crystal  space group  case  method  remark  result
initially bare anatase TiO2(101), after replacing 2.6 O per nm² by S  -  periodic surface cell, 1.16 nm² in area  rev-vdW-DF2//r2SCAN+rVV10  -  shift of the vacuum level from the unmodified surface, relative to the potential deep in the slab 0.36 eV
near-interface hydrogen interstitial in SiO₂/Si(001) model 3  -  8.3 Å on the Si side of interface 1, coordinated by 2 Si at charge +1 and by 1 Si at charge -1  HSE06  one site in one model; a metastable level; this method missed its lab check  vertical transition level relative to the Si valence band maximum, q = 0 → +1 0.79 eV; E(q = +1, geometry of q = 0) − E(q = +1, relaxed geometry) 0.07 eV; total mass-weighted displacement, +1/0 1.0 amu^½ Å
amorphous oxide with a metal composition of In:Ga:Zn = 4:2:3  -  Ga atom (with a share of the trapped electrons; neighbours O at 1.88, 1.89 and 1.95 Å; nearest metal Ga at 2.77 Å; 1.53 Å from the defect) at an O vacancy (charge 0; the missing O was bonded to 2 In and 2 Ga; nearest metals Ga at 1.5 Å, Ga at 1.9 Å, In at 2.4 Å, In at 2.5 Å and Zn at 3.5 Å)  LAK on r2SCAN geometries  such values missed their lab check; a learned potential made the glass; it may ionize in a larger cell  ⁷¹Ga quadrupolar coupling constant C_Q 16.9 MHz; ηQ 0.53
otherwise H-passivated Ge(111) surface  -  reaction CH3* + H* → CH4(g) (recombinative desorption) at two neighbouring top atoms (Ge-CH3 and Ge-H), slab model with a 1.25 nm² lateral cell  transition-state theory on RPBE//r2SCAN+rVV10  r2SCAN+rVV10 missed its lab check on barriers  log10 of the rate constant in s⁻¹ at 300 °C -6.9; log10 of the rate constant in s⁻¹ at 400 °C -3.9; log10 of the rate constant in s⁻¹ at 500 °C -1.7
monoclinic P21/c HfO₂ with 3.12% cation-site Sr doping and 1.56% of O sites vacant for charge compensation  -  lattice-matched to the polar phase's (001) plane under +1% biaxial strain, own minimum-energy orientation, cation disorder from a single Hf₃₁SrO₆₃ SQS  r2SCAN  not checked against measurements  minimum pseudocubic lattice parameter 5.086 Å; pseudocubic lattice parameter bpc, with apc ≤ bpc ≤ cpc 5.253 Å; longest cell edge in the pseudocubic setting 5.312 Å
a free-standing (010) film of 6 cation layers cut from monoclinic (P21/c) Hf0.5Zr0.5O2  -  Hf and Zr in alternate planes, at +1.5% biaxial strain, bare  one-shot HSE06 on r2SCAN+rVV10 orbitals and geometries  not checked against measurements  specific surface energy (mean of both faces, relative to the equally strained crystal) 1.5 J m-2; energy difference ΔE relative to the undeformed monoclinic (P21/c) bulk crystal 419.5 meV per cation; energy of the bulk counterpart under the same strain above the strain-free bulk P21/c phase 5.7 meV per cation
oxidation of the Si-Si linkage in Si(SiH₃)(OH)₂-SiH₃ (a molecular model of silicon) in aqueous media with H₂O₂ as the oxidant  -  extra explicit H2O: 3, etchant: 1 mol/L, reaction type: multistep oxidation  DLPNO-CCSD(T)/CBS//B3LYP-D4 plus ωB97M-V/SMD solvation  this method missed its lab check  maximum Gibbs energy rise from the reactants or any minimum to a later transition state at 25 °C 93.3 kJ/mol; per-bond log10 TST rate (rate in s⁻¹) for 1 M etchant at T = 25 °C -3.6
dissociative ionization of gaseous GaCl(AsH₃) into Ga(AsH₃) + Cl⁺ + 2 e⁻ by electron impact  -  -  CCSD(T)//ωB97X-D3(BJ)  not checked against measurements  thermodynamic threshold (T = 0 K) 17.59 eV
amorphous SiO₂ film surface with an areal OH density of 4.1/nm²  -  reaction [C2H3O2]* + HfCp2Me2 → Me* + [C2H3O2]Hf(C5H5)2Me (HfCp2Me2 = bis(cyclopentadienyl)dimethylhafnium) at a full inhibitor layer of acetic acid (bound by AcOH + OH* → C2H3O2* + H2O; 3.4 per nm²), 1.45 nm² of surface per supercell  HSE06-D3(BJ)//r2SCAN+rVV10  not checked against measurements; one patch of a glass that a learned potential made; the separated products may be too high; the slab has a lower form  ΔE_rxn (separated reactants → separated products) -0.85 eV
polar orthorhombic (Pca21) HfO2 with Al on 12.5% of the cation sites and F on 6.25% of the anion sites  -  stress-free, one quasi-random Hf28Al4O60F4 cell, single domain, axis 1 the long one and 3 along the polarization as counted from fluorite  PBEsol  not checked against measurements; a more distorted form of the stress-free polar phase is lower  thin-film piezoelectric coefficient d33,f along c, substrate-clamped -4.13 pm/V
Hf₀.₅Zr₀.₅O₂ in the polar orthorhombic Pca2_1 structure with La replacing 12.5% and Ge replacing 6.25% of the cations, charge-balanced by vacancies on 3.12% of the O sites  -  σ = 0, single SQS configuration, Hf₁₃Zr₁₃La₄Ge₂O₆₂  PBEsol  not checked against measurements  a lattice parameter 5.265 Å; lattice constant b 5.126 Å; c 5.144 Å
HfO₂ (polar orthorhombic, No. 29) doped with Al and Nb on 3.12% and 3.12% of the cation sites respectively  -  fully relaxed, one Hf₃₀AlNbO₆₄ special quasirandom structure (SQS), single-domain, x_1 along the long axis and x_3 along P, with P referenced to fluorite  HSE06  not checked against measurements  piezoelectric charge constant d33 -1.7 pm/V; piezoelectric charge constant d31 -6.2 pm/V; piezoelectric charge constant d32 -1.4 pm/V; piezoelectric charge constant d15 -5.2 pm/V; piezoelectric charge constant d24 6.2 pm/V; thin-film piezoelectric coefficient d33,f along c, substrate-clamped -3.53 pm/V
the gas-phase dissociative ionization e⁻ + CHF2Cl → CHF2 + Cl⁺ + 2 e⁻  -  -  B2GP-PLYP-D3(BJ)//ωB97X-D3(BJ)  this method's mean absolute error is over its lab check's limit  thermodynamic threshold (T = 0 K) 16.42 eV
the gas-phase dissociative electron attachment e⁻ + Ir(Me-amd)(CO) → Ir(CO)⁻ + Me-amd  -  Me-amd: N,N'-dimethylacetamidinato  B2GP-PLYP-D3(BJ)//ωB97X-D3(BJ)  not checked against measurements  thermodynamic threshold (T = 0 K) 2.29 eV
monoclinic hafnium oxide  No. 14  pair made of a calcium dopant on a hafnium site and interstitial hydrogen (Ca_Hf–Hᵢ), defect charge -1, C1 point symmetry  r2SCAN  -  hydrogen–oxygen bond distance in the defect center 0.992 Å; H···A distance (A = nearest acceptor faced by the defect H, here O) 1.74 Å; total spin magnetic moment 0 Bohr magnetons
an O vacancy near the interface of Al2O3 on GaN(0001)  -  2.7 Å into the amorphous Al2O3 from interface 1, the Ga face, (0001), of GaN against Al2O3, at a site bonded to 3 Al  HSE06  one site in one model  total spin magnetization in charge state +2 0.00 Bohr magnetons; minimum aluminum–aluminum separation across the vacancy in the +2 charge state 3.00 Å